* gaseous NiOCl, name: chlorooxonickel: ωB97X-D3(BJ) zero-point energy 0.066 eV
* gaseous BH2(OH2)⁺, singlet, cation of: aquadihydridoboron: ωB97X-D3(BJ) zero-point energy 1.295 eV, lowest harmonic wavenumber 475 cm-1, highest harmonic wavenumber 3745 cm-1
* gaseous AlMe(hfac), name: (hexafluoroacetylacetonato)(methyl)aluminium: ωB97X-D3(BJ) zero-point energy 2.817 eV
* gaseous InMe(NiPr2)⁺, singlet, cation of: (diisopropylamido)(methyl)indium: ωB97X-D3(BJ) zero-point energy 6.312 eV
* gaseous BiBr3⁺, doublet, cation of: bismuth tribromide: ωB97X-D3(BJ) zero-point energy 0.061 eV
* gaseous LaO(OH)⁻, doublet, anion of: hydroxooxolanthanum: ωB97X-D3(BJ) zero-point energy 0.373 eV
* gaseous Ag(C2H4)⁺, singlet, cation of: (ethylene)silver: ωB97X-D3(BJ) zero-point energy 1.457 eV, lowest harmonic wavenumber 241 cm-1, highest harmonic wavenumber 3258 cm-1
* gaseous Rh(CNMe), name: (methyl isocyanide)rhodium: ωB97X-D3(BJ) zero-point energy 1.281 eV, lowest harmonic wavenumber 104 cm-1, highest harmonic wavenumber 3148 cm-1
* gaseous AlEt3⁻, doublet, anion of: triethylaluminium: ωB97X-D3(BJ) (remark: the ion is at best metastable) zero-point energy 5.232 eV
* gaseous Mo(NtBu)Me⁻, triplet, anion of: (tert-butylimido)(methyl)molybdenum: ωB97X-D3(BJ) zero-point energy 4.332 eV
* gaseous HfHF2, name: difluorohydridohafnium: ωB97X-D3(BJ) zero-point energy 0.225 eV
* gaseous Zr(MeCp)Me⁺, doublet, cation of: methyl(methylcyclopentadienyl)zirconium: ωB97X-D3(BJ) zero-point energy 3.993 eV
* gaseous OsI, name: osmium monoiodide: ωB97X-D3(BJ) zero-point energy 0.015 eV, harmonic wavenumber 235 cm-1
* gaseous WS2, name: tungsten disulfide: ωB97X-D3(BJ) (remark: a ground state's spin is unsure) zero-point energy 0.082 eV
* gaseous GeMe2Cl2⁺, doublet, cation of: dichlorodimethylgermane: ωB97X-D3(BJ) zero-point energy 2.026 eV
* gaseous benzotriazole⁻, doublet, anion of: benzotriazole: ωB97X-D3(BJ) (remark: more diffuse functions might bind the anion more; the ion is at best metastable) zero-point energy 2.781 eV
* gaseous GaMe2Et, name: ethyldimethylgallium: ωB97X-D3(BJ) zero-point energy 3.702 eV
* gaseous Cu(acac)(N2)⁺, doublet, cation of: (acetylacetonato)(dinitrogen)copper: ωB97X-D3(BJ) zero-point energy 3.228 eV
* gaseous SbHMe⁻, singlet, anion of: hydrido(methyl)antimony: ωB97X-D3(BJ) zero-point energy 1.121 eV, lowest harmonic wavenumber 162 cm-1, highest harmonic wavenumber 3125 cm-1
* gaseous GeF4(PH3), name: tetrafluoro(phosphine)germanium: ωB97X-D3(BJ) zero-point energy 1.007 eV
* gaseous TaCl2(OMe), name: dichloro(methoxo)tantalum: ωB97X-D3(BJ) zero-point energy 1.202 eV, lowest harmonic wavenumber 44 cm-1, highest harmonic wavenumber 3158 cm-1
* gaseous BH⁻, doublet, anion of: boron monohydride: ωB97X-D3(BJ) (remark: more diffuse functions might bind the anion more) zero-point energy 0.134 eV, harmonic wavenumber 2155 cm-1
* gaseous SOI2⁻, doublet, anion of: diiodooxosulfur: ωB97X-D3(BJ) zero-point energy 0.119 eV
* gaseous Cu(acac)(PH3)⁺, doublet, cation of: (acetylacetonato)(phosphine)copper: ωB97X-D3(BJ) zero-point energy 3.854 eV